First-principles data

Compound, System, Functional, Remark, Result
layered hexagonal (held flat) AlN with Zr on 6.25% of the cation sites and compensating vacancies on 2.08% of the cation sites, "clamped to the wurtzite phase's (0001) plane at 0% biaxial strain, one quasi-random Al44Zr3N48 cell", r2SCAN+rVV10, -, V/N_cation 19.06 Å^3; c/a 1.410; mean biaxial stress (tension positive) -28.5 GPa
"Ba:HfO₂ in the non-polar Pbcn phase, with Ba on 6.25% of cation sites and compensating V_O on 3.12% of O sites", "Hf₃₀Ba₂O₆₂ SQS supercell, one configuration, matched to the polar phase's (111) plane at +2% biaxial strain, own lowest-energy orientation", r2SCAN+rVV10, -, V/N_cation 35.95 Å^3; mean biaxial stress (tension positive) 3.1 GPa
zinc blende ZnO with Na on 4.17% of the cation sites and Ga on 4.17% of the cation sites, "stress-free, one quasi-random Zn44Na2Ga2O48 cell", r2SCAN+rVV10, -, V/N_cation 23.59 Å^3
"tetragonal (P42/nmc) ZrO₂:N,Cl with anion-site concentrations of 3.12% N and 3.12% Cl", fully relaxed Zr₃₂O₆₀N₂Cl₂ supercell, r2SCAN+rVV10, "the tetragonal cell is distorted, and is tetragonal only on average", V/N_cation 34.76 Å^3